DFT results

AlZn2Rh4Ti [#123] by LDA+SOC -> electronic DOS in a window of about ±0.2 eV centered on the Fermi energy 0.230 states/eV per atom
Au2YSi2 [#139], constrained to the YFe2Si2 lattice by LAK -> electronic DOS in a window of about ±0.2 eV centered on the Fermi energy 0.195 states/eV per atom
SnZrSe3Te [#156], constrained to the ZrTiSe3Te lattice by HSE06 -> electronic DOS in a window of about ±0.2 eV centered on the Fermi energy 0.174 states/eV per atom
ZrGe [Cmcm], +3% biaxial strain in the (001) plane by HSE12 -> electronic DOS in a window of about ±0.2 eV centered on the Fermi energy 0.256 states/eV per atom, ⟨vF⟩ 5.431 10⁵ m/s, E_strained − E_unstrained 24.39 meV/atom, mean in-plane stress (negative in compression) 6.624 GPa
WTi3N4 [P3m1] by MS0 -> electronic DOS in a window of about ±0.2 eV centered on the Fermi energy 0.663 states/eV per atom
ZnAu3La2 [#25] by PBEsol -> electronic DOS in a window of about ±0.2 eV centered on the Fermi energy 0.733 states/eV per atom, polycrystalline shear modulus in the Voigt-Reuss-Hill approximation 23.52 GPa, polycrystalline Young's modulus (Hill) 64.32 GPa, intraband plasma frequency ωp (isotropic average) 4.231 eV, ρ0λ averaged over transport directions 14.87 10⁻¹⁶ Ω m², Poisson's ratio (Voigt–Reuss–Hill average) 0.367
D022 Al3Ta [#139], shear strain of +2.25% between the [100] and [001] directions by OFR2 -> electronic DOS in a window of about ±0.2 eV centered on the Fermi energy 0.160 states/eV per atom, ⟨vF⟩ 3.225 10⁵ m/s, E_strained − E_unstrained 2.765 meV/atom, τ 2.561 GPa
GaCuO2 [#122] by mBEEF -> electronic DOS in a window of about ±0.2 eV centered on the Fermi energy 0.544 states/eV per atom, energy difference ΔE with respect to the R-3m phase 151.3 meV/atom
SnNiAg [#131] by r²SCAN -> electronic DOS in a window of about ±0.2 eV centered on the Fermi energy 0.430 states/eV per atom
Ga5PtZr [#123] by PBEsol -> electronic DOS in a window of about ±0.2 eV centered on the Fermi energy 0.390 states/eV per atom, polycrystalline shear modulus in the Voigt-Reuss-Hill approximation 40.75 GPa, polycrystalline Young's modulus (Hill) 109.3 GPa, C11 173.7 GPa, C12 75.66 GPa, C13 86.94 GPa
ZrYB4 [#191] by OFR2 -> electronic DOS in a window of about ±0.2 eV centered on the Fermi energy 0.235 states/eV per atom
InTi4GeC2 [#187] by SCAN -> electronic DOS in a window of about ±0.2 eV centered on the Fermi energy 0.386 states/eV per atom
Al2Mg6Ba [#123] by AM05 -> electronic DOS in a window of about ±0.2 eV centered on the Fermi energy 0.415 states/eV per atom
W3Ge5As [#5] by HISS -> electronic DOS in a window of about ±0.2 eV centered on the Fermi energy 0.248 states/eV per atom
In5Cu [#123], constrained to the AuIn5 lattice by PBEsol -> electronic DOS in a window of about ±0.2 eV centered on the Fermi energy 0.435 states/eV per atom
AuCa2 [#64], -0.5% [100] uniaxial strain by LDA -> electronic DOS in a window of about ±0.2 eV centered on the Fermi energy 0.802 states/eV per atom
BiLiH6 [#149] by r²SCAN -> electronic DOS in a window of about ±0.2 eV centered on the Fermi energy 0.142 states/eV per atom
Zr3N2 [#166], +1.2% [1-100] uniaxial strain by LDA -> electronic DOS in a window of about ±0.2 eV centered on the Fermi energy 0.522 states/eV per atom
Mg6AlSn [Amm2] by PBEsol -> electronic DOS in a window of about ±0.2 eV centered on the Fermi energy 0.359 states/eV per atom
2H-TaS2, +3% [11-20] uniaxial strain by BEEF-vdW -> electronic DOS in a window of about ±0.2 eV centered on the Fermi energy 0.821 states/eV per atom, E_strained − E_unstrained 8.461 meV/atom, stress along the uniaxial loading direction (positive for tension) 4.262 GPa
BaAuSn [Imm2] by MS1 -> electronic DOS in a window of about ±0.2 eV centered on the Fermi energy 0.338 states/eV per atom
In5Ag [#123] by LDA -> electronic DOS in a window of about ±0.2 eV centered on the Fermi energy 0.432 states/eV per atom
Zr2MoAu [Fm-3m], on the lattice of Ti2MoAu by LDA -> electronic DOS in a window of about ±0.2 eV centered on the Fermi energy 0.655 states/eV per atom, ⟨vF⟩ 4.755 10⁵ m/s
RhPt3 [#221], at 2 gigapascals by SCAN -> electronic DOS in a window of about ±0.2 eV centered on the Fermi energy 1.632 states/eV per atom
PtMn2W [#123] by optB88-vdW -> electronic DOS in a window of about ±0.2 eV centered on the Fermi energy 0.821 states/eV per atom, ⟨vF⟩ 3.715 10⁵ m/s, spin polarization P close to the Fermi level -35.15 %, maximum local spin moment 1.182 Bohr magnetons
Ag2Mg2Ca [#139], +2% isotropic strain within the (100) plane by PBEsol -> electronic DOS in a window of about ±0.2 eV centered on the Fermi energy 0.500 states/eV per atom
CoMo [#123], -2% isotropic strain within the (001) plane by TPSS -> electronic DOS in a window of about ±0.2 eV centered on the Fermi energy 0.597 states/eV per atom, ⟨vF⟩ 5.852 10⁵ m/s, E_strained − E_unstrained 16.54 meV/atom, mean in-plane stress (negative in compression) -10.54 GPa
Mo2TiTa [#12], constrained to the TaWMo2 lattice by WC -> electronic DOS in a window of about ±0.2 eV centered on the Fermi energy 1.196 states/eV per atom, ⟨vF⟩ 4.344 10⁵ m/s
Y2Rh3Cu [R-3m] by LDA -> electronic DOS in a window of about ±0.2 eV centered on the Fermi energy 0.717 states/eV per atom
AlCuNiMo [#216] by MS2 -> electronic DOS in a window of about ±0.2 eV centered on the Fermi energy 0.831 states/eV per atom, ⟨vF⟩ 2.468 10⁵ m/s, spin polarization P close to the Fermi level 37.48 %, maximum local spin moment 0.765 Bohr magnetons
SnSe [P3m1], on the lattice of GeSe by rVV10 (remark: doubtful: it relaxed to a cell whose proportions differ from the given one's by over 8%) -> electronic DOS in a window of about ±0.2 eV centered on the Fermi energy 0.146 states/eV per atom
SnScLa2N [#123] by HSE06 (remark: doubtful: the average over energy may be far from the value at the Fermi level itself, and can even change the other way) -> electronic DOS in a window of about ±0.2 eV centered on the Fermi energy 0.733 states/eV per atom